Simulation summary

* rutile-type TiO2–SiO2 superlattice with (101) interfaces, bilayer period of 3 + 1 cation planes, zero-stress P21/c phase, directions indexed as in ideal rutile: PBEsol on r2SCAN+rVV10 geometries (remark: not checked against measurements) average Born effective charge of Ti along the a axis 5.77 e, average Z*bb(Ti) 6.00 e, mean cc component of the Born effective charge tensor of Ti 6.64 e, average Born effective charge of Si along the a axis 4.39 e, average Z*bb(Si) 4.27 e, mean cc component of the Born effective charge tensor of Si 5.74 e
* BaTiO3-based perovskite alloy with 3 La on the Ba sublattice and 3 Al on the Ti sublattice per 8 formula units, one quasirandom supercell, relaxed to zero stress, Cm, pseudocubic axes chosen so that a ≤ b ≤ c: PBEsol on r2SCAN+rVV10 geometries (remark: not checked against measurements) average Born effective charge of Ti along the a axis 6.11 e, average Z*bb(Ti) 6.71 e, mean cc component of the Born effective charge tensor of Ti 6.71 e, average Born effective charge of Al along the a axis 3.98 e, average Z*bb(Al) 3.33 e, mean cc component of the Born effective charge tensor of Al 3.33 e
* SrTiO3-based perovskite alloy with 1 Ca on the Sr sublattice and 1 Hf on the Ti sublattice per 8 formula units, space group P1, single quasi-random configuration, relaxed stress-free cell, referred to pseudocubic axes a ≤ b ≤ c: PBEsol on r2SCAN+rVV10 geometries (remark: not checked against measurements) average Born effective charge of Ti along the a axis 6.70 e, average Z*bb(Ti) 6.78 e, mean cc component of the Born effective charge tensor of Ti 6.56 e, average Born effective charge of Hf along the a axis 6.46 e, average Z*bb(Hf) 6.51 e, mean cc component of the Born effective charge tensor of Hf 6.40 e